{"compound": "zirconium gallium germanide (Zr4GaGe7)", "space_group": "C2", "method": "HSE12", "DOS within ~0.4 eV of EF [states/eV per atom]": 0.182}
{"compound": "scandium sulfide (Sc2S3)", "space_group": "Fddd", "system": "(001) surface, 5.5 Å thin film", "method": "hybrid DFT (HSE06)", "average nearest-neighbor distance ⟨dNN⟩ [angstrom]": 2.473, "height difference between the highest and lowest nuclei in the film [angstrom]": 3.608, "shortest interatomic distance d_min [angstrom]": 2.432}
{"compound": "Mo2CoNi", "space_group": "I4/mmm", "system": "(100) surface, 7.4 Å film", "method": "DFT (r2SCAN)", "net spin moment [μB per atom]": 0.3}
{"compound": "strontium osmium hydride (Sr2OsH6)", "space_group": "Fm-3m", "system": "(110) surface, 8.0 Å thin film", "method": "GW (G0W0 from r²SCAN)", "theoretical smallest direct gap [eV]": 3.093}
{"compound": "magnesium tin phosphide (MgSnP)", "space_group": "P4/nmm", "system": "(100) surface, 13.1 Å thin film", "method": "hybrid DFT (HSE06)", "theoretical E_gap [eV]": 0.0}
{"compound": "vanadium tantalum carbide (VTaC2)", "space_group": "P3", "system": "Mo replacing Ta (site 3 of 3), 1 in every 9 substituted", "method": "DFT (r2SCAN)", "ΔE_sub [eV]": 0.6}
{"compound": "Ti5WZn2", "space_group": "I4/mmm", "method": "PET-MAD-S 1.6 (machine-learned potential)", "second-order elastic constant C44 [GPa]": 80.14, "Voigt-Reuss-Hill Poisson ratio ν_VRH": 0.360, "longitudinal wave speed cL in a polycrystal [km s⁻¹]": 4.874, "aggregate shear-wave velocity VS [km s⁻¹]": 2.278, "ΘD (elastic) [K]": 303.7}
{"compound": "Zr2Sn2S7Se", "space_group": "Pm", "system": "neutral native Zr interstitial, 24 atoms/cell", "method": "r²SCAN+D3(BJ)", "theoretical width of the largest electronic gap close to EF [eV]": 0.291, "theoretical HOMO-LUMO energy gap ΔEHL [eV]": 0.000}
{"compound": "intermetallic NiBi2", "space_group": "Pa-3", "system": "(001) surface, 9.7 Å thin film", "method": "DFT (r2SCAN)", "electron work function [eV]": 4.0}
{"compound": "intermetallic ScPd2Cu", "space_group": "I4/mmm", "method": "DFT (r2SCAN)", "DOS within ~0.2 eV of EF [states/eV per atom]": 0.302, "average vF [10⁵ m/s]": 6.832}
{"compound": "MoSSe", "space_group": "Pnnm", "method": "r²SCAN+D3(BJ)", "cell length a [angstrom]": 5.589, "length of lattice vector b [angstrom]": 12.75, "cell parameter along the c axis [angstrom]": 3.234}
{"compound": "intermetallic U2Fe2Sn", "space_group": "P4/mbm", "system": "(100) surface, 10.8 Å thin film", "method": "DFT (r2SCAN)", "electron work function [eV]": 3.4}
{"compound": "SrH2PbO2Br2", "space_group": "Cm", "system": "(010) surface, 6.0 Å thin film", "method": "sX-LDA", "theoretical E_gap [eV]": 3.8}
{"compound": "cadmium indium tin arsenide (CdIn2SnAs4)", "space_group": "I-42m", "method": "DFT (r2SCAN)", "polycrystalline shear modulus in the Voigt-Reuss-Hill approximation [GPa]": 27.16, "isotropic Young's modulus in the Voigt–Reuss–Hill (VRH) scheme [GPa]": 70.21, "second-order elastic constant C11 [GPa]": 80.12, "second-order elastic constant C12 [GPa]": 44.47, "second-order elastic constant C13 [GPa]": 44.84, "second-order elastic constant C33 [GPa]": 78.90}
{"compound": "Na2Sb2Se3S", "space_group": "Pm", "method": "LAK", "CBM effective mass [m₀]": 0.25}
{"compound": "gallium selenide (GaSe)", "space_group": "P-6m2", "system": "Ir replacing Se (site 2 of 2), 25% Ir doping", "method": "HSE06+D3(BJ)", "net magnetic moment of the simulation cell (spin only) [Bohr magnetons]": 1}
{"compound": "intermetallic Ag2Cu3", "space_group": "P4/mmm", "system": "(100) surface, 6.9 Å thin film", "method": "PET-OMAD-S (machine-learned potential)", "surface energy γ [J m-2]": 1.5}
{"compound": "Ga2GeS", "space_group": "I-42d", "method": "DFT (PBEsol)", "theoretical E_gap [eV]": 0.6}
{"compound": "MnMo5Ru2C4N4", "space_group": "Cm", "system": "intermediate pair", "method": "hybrid DFT (HSE06)", "remark": "doubtful: it includes the strain energy of another functional's geometry", "energy change ΔE on forming the pair from isolated defects [eV]": -1.320}
{"compound": "CdSnGe2O7", "space_group": "Imma", "system": "neutral O vacancy (site 1 of 4), 44-atom cell, from the pure elements", "method": "hybrid DFT (HSE06)", "defect formation energy [eV]": 3.6}
{"compound": "palladium telluride (Pd7Te)", "space_group": "Fm-3m", "system": "neutral Pd vacancy (next to 12 Pd), 32-site supercell, μ_Te at the Te-rich limit", "method": "DFT (r2SCAN)", "defect formation energy [eV]": 1.2}
{"compound": "niobium sulfide (Nb3S4)", "space_group": "P63/m", "system": "Br replacing S (6-fold site), 1 in every 16 substituted", "method": "MACE-MPA-0 (machine-learned potential)", "ΔE_sub [eV]": 1.9}
{"compound": "WSi2C3", "system": "slab cut parallel to the (010) plane, thickness ≈ 14 Å, indices referred to the ordered cell, Ge substituted for the outermost C", "method": "hybrid DFT (HSE06)", "electron work function [eV]": 4.5}
{"compound": "HfTi2SiC4", "space_group": "P3m1", "method": "hybrid DFT (HSE06)", "theoretical E_gap [eV]": 1.4}
{"compound": "manganese vanadium sulfide (MnV2S6)", "space_group": "C2/m", "system": "2D sheet, 2 ML", "method": "rVV10", "remark": "doubtful", "average nearest-neighbor distance ⟨dNN⟩ [angstrom]": 2.317, "distance between the outermost atomic planes [angstrom]": 8.963, "average interlayer spacing [angstrom]": 5.971}
{"compound": "Ba2IrO4", "space_group": "I4/mmm", "system": "Rb substituting for Ba, 1 in 10", "method": "hybrid DFT (HSE06)", "DOS within ~0.4 eV of EF [states/eV per atom]": 0.365}
{"compound": "intermetallic ZrCoHg", "space_group": "P-62m", "method": "DFT (LDA)", "remark": "doubtful", "net spin moment [μB per atom]": 0.0}
{"compound": "intermetallic Co4Pd3Pt", "space_group": "Cm", "method": "DFT (r2SCAN)", "net spin moment [μB per atom]": 1.2}
{"compound": "In3Ga4P5As2", "space_group": "Cm", "system": "neutral P vacancy (site 4 of 5), 42 atoms/cell", "method": "DFT (LDA)", "theoretical HOMO-LUMO energy gap ΔEHL [eV]": 0.000}
{"compound": "intermetallic Sr2Au7Zn", "space_group": "P-4m2", "method": "HSE12s", "DOS within ~0.4 eV of EF [states/eV per atom]": 0.336}
{"compound": "scandium oxide (Sc4O)", "space_group": "Pm-3m", "system": "neutral Sc vacancy (14-fold site), 35 atoms/cell", "method": "DFT (PBEsol)", "DOS within ~0.4 eV of EF [states/eV per atom]": 1.350}
{"compound": "intermetallic Nb6Mo5Pt", "space_group": "Immm", "system": "(001) surface, 20.3 Å thin film", "method": "r²SCAN+D3(BJ)", "electron work function [eV]": 4.6}